DFT results

Crystal  Space group  Case  Theory  Remark  Result
YHfInGa  F-43m, #216  -  SOGGA  -  formation energy -0.32 eV per atom
Cu2Sb-type MnAlGe  P4/nmm  -2% uniaxial strain along [001]  SevenNet-0 (machine-learned potential)  without LO-TO splitting  highest zone-center phonon frequency 298 cm⁻¹
Ba5N2S2  C2/m, #12  -  r2SCAN meta-GGA  doubtful  mean electronic relative permittivity 5.889; long-wavelength refractive index (mean over directions) 2.427
NiGaP  F-43m, #216  -  DFT-LDA  -  elastic constant C44 49.11 GPa; Poisson's ratio (Hill average) 0.382; longitudinal speed of sound in a polycrystal 5.602 km/s; transverse speed of sound in a polycrystal 2.449 km/s; elastic Debye temperature 345.7 K
Ba2ZnSeO6  Fm-3m  -  MACE-MPA-0+D3(BJ) (machine-learned potential)  -  longitudinal speed of sound in a polycrystal 5.413 km/s; transverse speed of sound in a polycrystal 2.879 km/s; elastic Debye temperature 407.1 K
Y3PdAg2  P4/mmm, #123  at 1.5 gigapascals  HSE06 hybrid DFT  -  density of states within about 0.2 eV of the Fermi level 0.637 states/eV per atom
AgCuGa  P-6m2, #187  -  r2SCAN+D3(BJ)  -  formation energy 0.02 eV per atom
VCo3Al2  P4/mmm, #123  -2.4% uniaxial strain parallel to [001]  r2SCAN meta-GGA  without LO-TO splitting  highest zone-center phonon frequency 379 cm⁻¹
orthorhombic KNbO3  -  +1.6% equibiaxial strain in (010)  r2SCAN meta-GGA  -  energy relative to the unstrained cell 6.714 meV/atom; mean in-plane stress, positive in tension 4.997 GPa
ordered Hf0.5Ti0.5WO4  Imm2, #44  fixed HfZr2TiO8 cell  r2SCAN meta-GGA  -  density of states within about 0.4 eV of the Fermi level 0.346 states/eV per atom; spin polarisation near the Fermi level 4.51 %
BaMgCu2  R3m, #160  -  r2SCAN meta-GGA  -  resistivity at 300 K 27.3 μΩ cm
K2PbSnSb2  P3m1, #156  -  r2SCAN meta-GGA  without LO-TO splitting  highest zone-center phonon frequency 171 cm⁻¹
C54 TiGe2  -  +2% equibiaxial strain in (100)  HSE06 hybrid DFT  -  lowest optical phonon at the zone centre (negative if imaginary) 96.64 cm⁻¹
ordered Sc0.5In0.25Al0.25N  R3m, #160  +0.75% equibiaxial strain in (0001)  r2SCAN meta-GGA  -  energy relative to the unstrained cell 1.774 meV/atom; mean in-plane stress, positive in tension 3.740 GPa
MgZn3S4  P3m1  -  MS1  -  formation energy -0.98 eV per atom
MgSc2GeN4  I-42m, #121  fixed MgSc2SiN4 cell  HSE06 hybrid DFT  -  calculated smallest direct gap 4.401 eV
GaAl2Sb3  P3m1, #156  -  PET-OMAD-S (machine-learned potential)  -  mean lattice thermal conductivity at 300 K 29.92 W/(m K); lattice thermal conductivity across the c axis at 300 K 30.73 W/(m K); lattice thermal conductivity along the c axis at 300 K 28.31 W/(m K); mean lattice thermal conductivity at 300 K with a single isotope of each element 30.46 W/(m K)
NbWMo4  P3m1, #156  -  DFT (PBEsol)  -  elastic constant C33 411.1 GPa; elastic constant C44 140.8 GPa; Drude plasma energy (mean over directions) 7.864 eV; Drude plasma energy (in the basal plane) 7.863 eV; Drude plasma energy (along c) 7.867 eV; resistivity times mean free path, ρλ (mean over directions) 7.159 10⁻¹⁶ Ω m²
ordered Ga0.25Al0.75As  P-3m1, #164  -  HSE06 hybrid DFT  -  density of states within about 0.2 eV of the Fermi level 0.209 states/eV per atom
CsRbK2ZnSb2  R3m, #160  fixed CsRbK2ZnAs2 cell  PET-OMat-S (machine-learned potential)  -  lowest optical phonon at the zone centre (negative if imaginary) 12.35 cm⁻¹
TiVBr6  P-31m, #162  -  r2SCAN+D3(BJ)  -  volume 28.3 Å³ per atom
HfZrVN3  P3m1, #156  -  HSE06 hybrid DFT  not the ground state; doubtful  density of states within about 0.2 eV of the Fermi level 0.401 states/eV per atom
VMoF6  R-3  +0.75% uniaxial strain along [11-20]  MACE-MPA-0 (machine-learned potential)  -  volume 14.4 Å³ per atom
PbCd3Se4  I-42m, #121  -  r2SCAN meta-GGA  -  formation energy -0.66 eV per atom
CdBeZn2S4  P3m1, #156  sheared by +4.5% between the [1-100] and [0001] axes  r2SCAN+D3(BJ)  -  mean electronic relative permittivity 5.337; long-wavelength refractive index (mean over directions) 2.310
ZrAuPb  P-6m2, #187  fixed ZrAuGa cell  r2SCAN+SOC  -  calculated band gap 0.00 eV
Zn2HgPI3  Pm, #6  fixed Zn2HgAsI3 cell  r2SCAN meta-GGA  without LO-TO splitting  highest zone-center phonon frequency 376 cm⁻¹
VRh  P2/m  +1% biaxial strain in the (001) plane  r2SCAN meta-GGA  -  longest distance from V to its first shell of neighbours 2.781 Å; strain normal to the (001) plane -0.789 %
Ga3BAs4  R3m, #160  -  r2SCAN meta-GGA  -  volume 20.5 Å³ per atom
Au4AgIn  C2/m, #12  -  SCAN  -  density of states within about 0.2 eV of the Fermi level 0.297 states/eV per atom
BeMg3Te4  P-43m  -  r2SCAN meta-GGA  -  mean electronic relative permittivity 5.434; long-wavelength refractive index (mean over directions) 2.331; birefringence (extraordinary less ordinary index) 0.000
ordered SrRu2Si1.5Ge0.5  Amm2, #38  at 5 gigapascals  DFT (PBEsol)  -  lowest optical phonon at the zone centre (negative if imaginary) 121.1 cm⁻¹